DFT results

We ran ωB97M-V//r2SCAN+rVV10 with a CCSD(T) cluster correction on the etch step (*Si)SiH2Cl + H2O(g) → *SiH + SiH2Cl(OH)(g) (H2O breaking the last Si-Si back bond) on Si(111) with one H on each top Si atom (1.15 nm² cell) (remark: r2SCAN+rVV10 missed its lab check on barriers) and found that its E_a from the adsorbed state is 1.57 eV, its E_TS relative to the separated reactants is 1.37 eV, its reverse reaction barrier with the products still adsorbed is 2.25 eV and its overall activation energy with desorption included, taken as the largest climb from any state to a later one is 1.57 eV.
We ran RPBE//r2SCAN+rVV10 on the etch step (*O)3Si(OH) + HF(g) + H2O(g) → (*O)3SiF + H2O(g) + H2O(g) (HF replacing OH, with H2O as the proton's relay) on amorphous SiO2 (4.1 OH/nm²) (at a site where one Si atom starts bonded to O at 1.60, O at 1.63, O at 1.64, O at 1.64 Å, 1.45 nm² cell) (remark: r2SCAN+rVV10 missed its lab check on barriers; one patch of a glass that a learned potential made; one site of one small amorphous model; the surface is metastable, as it has a lower form) and found that its E_a from the adsorbed state is 1.01 eV, its E_TS relative to the separated reactants is 0.23 eV, its reverse reaction barrier with the products still adsorbed is 1.02 eV and its overall activation energy with desorption included, taken as the largest climb from any state to a later one is 1.01 eV.
We ran optB88-vdW//r2SCAN+rVV10 on the reaction HexSH → C6H13S* + H* (by S-H scission, on the surface's metal atoms; HexSH = hexanethiol) on clean TiN(100) surface (1.16 nm² cell) (remark: r2SCAN+rVV10 missed its lab check on barriers; a structure isn't fully relaxed; crowded by its periodic images) and found that its activation barrier relative to the adsorbed state is 0.61 eV and its apparent activation energy relative to the separated reactants is -0.71 eV.
When the etch step (*N)2(*NH)SiBr + H2O(g) → (*N)2SiBr(OH)···*NH2 (H2O adding across the Si-N back bond (to *NH)) on β-Si3N4(0001) surface with 6.0 NH2 groups and 6.0 NH groups per nm² (1.50 nm² cell) is calculated with rev-vdW-DF2//r2SCAN+rVV10 (remark: r2SCAN+rVV10 missed its lab check on barriers; a lower path may exist), the E_a (from the adsorbed state) is 1.94 eV and the E_TS (relative to separated reactants) is 1.48 eV.